DFT results

Formula & Space group & Case & Functional & Remark & Result \\
\hline
bixbyite yttria & - & Al atom occupying an Y lattice site, on the Y site with 6 O neighbours at a mean 2.28 Å, net spin 1 μB at charge +1 and 0 μB at charge 0 & DD-r²SCAN + one-dimensional multiphonon theory with HSE06 coupling & the host also self-traps holes; from an extrapolated curve; such values missed their lab check badly, and real capture can be far faster & hole trapping cross-section at room temperature, direct multiphonon mechanism, trap charge 0 before capture 2.1e-15 cm² \\
amorphous In-Zn-O with In:Zn = 5:1 & - & O atom (neighbours Zn at 2.09 Å (which has 4 O), In at 2.11 Å (5 O), In at 2.16 Å (5 O), In at 2.21 Å (6 O)), defect-free, quenched sample 6, 1 eV broadening, energy scale calibrated to ZnO's measured peak & r²SCAN with a full core hole & not checked against measurements; a learned potential made the glass & O K-edge XANES peak height (absolute cross section, peak 1 of 3) 0.97 Mb; O K-edge XANES peak height (absolute cross section, 2nd of 3 peaks) 0.92 Mb; σ_abs at the 3rd of 3 O K-edge peaks 0.92 Mb \\
monoclinic hafnia & P2₁/c & defect pair of a C atom occupying an O lattice site and interstitial Li, charge 0, spin 1/2, on the O site with 4 Hf at a mean 2.20 Å, about C1 symmetry, nucleus: O with 4 Hf at 2.16 to 2.28 Å, 2.64 Å from the atom with the most spin & r²SCAN on HSE06 geometries & the sign means little, as η is near 1 & electric quadrupole interaction constant eQV_zz/h of O-17 0.35 MHz \\
vapor-phase conversion of HfH₃I and SiH₄ into HfH₄ and SiH₃I by exchange of ligands & - & - & collision-limit rate theory on r²SCAN-D4//ωB97X-D3(BJ) & not checked against measurements; no saddle was found, and the real rate may be far lower & upper bound on log10(k∞/cm³ molecule⁻¹ s⁻¹) at 100 °C -28.1; upper bound on log10(k∞/cm³ molecule⁻¹ s⁻¹) at 200 °C -24.1; upper bound on log10(k∞/cm³ molecule⁻¹ s⁻¹) at 300 °C -21.6; upper bound on log10(k∞/cm³ molecule⁻¹ s⁻¹) at 400 °C -19.7 \\